Crystal & System & Theory & Remark & Isotropic ¹¹⁵In hyperfine coupling [MHz] & Principal ¹¹⁵In hyperfine value (smallest in size) [MHz] & Principal ¹¹⁵In hyperfine value (middle in size) [MHz] & Principal ¹¹⁵In hyperfine value (largest in size) [MHz] \\
\hline
amorphous phase of InGaZnO$_{4}$ (3 K/ps quench) & In atom (neighbours O at 2.10, 2.12, 2.16, 2.23, 2.24 and 2.41 Å; nearest metal Zn at 2.95 Å; 4.71 Å from the defect) at an O vacancy (charge +1; the missing O was bonded to 1 Ga and 3 Zn; nearest metals Ga at 1.8 Å, Zn at 2.1 Å, Zn at 2.9 Å, Zn at 3.1 Å and Ga at 3.3 Å) & LAK on r2SCAN geometries & not checked against measurements; a learned potential made the glass; it may ionize in a larger cell; the isotropic part lacks core polarization; this form is never the stable one in HSE06 & 45.8 & 44.7 & 45.0 & 47.7 \\